Formula & Symmetry & System & Theory & Volume [Å³ per atom] \\
\hline
N$_4$O$_2$Ti$_9$ & C2/m & - & r2SCAN meta-GGA & 11.3 \\
Mg2Si45B & R3 & no spin & r2SCAN meta-GGA & 21.7 \\
As$_3$Be$_2$Ge$_2$P & C2 & - & HSE06 hybrid DFT & 19.1 \\
AsMg$_{32}$Nb$_{15}$O$_{72}$ & P3 & - & r2SCAN meta-GGA & 10.7 \\